Computed values

GW (G0W0@r2SCAN) run on LiN₃ [R3̄m], shear strain of +1.12% between the [0001] and [11̄00] directions finished: calculated VBM–CBM gap = 7.15 eV
MACE-MPA-0 (machine-learned potential) run on Mn₂FeGe [P4/mmm] finished: Voigt–Reuss–Hill shear modulus = 66.34 GPa, E_Hill = 168.2 GPa, stiffness matrix element C11 = 160.5 GPa, stiffness matrix element C12 = 78.62 GPa, stiffness matrix element C13 = 109.7 GPa, stiffness matrix element C33 = 190.4 GPa
r2SCAN+D3(BJ)+SOC run on Zr₂TiVS₈ [P3̄m1] finished: net magnetization = 0.08 μ_B/atom
r2SCAN run on LiICl₂ [P6₃/mmc] finished: mean atomic volume = 27.0 A^3/atom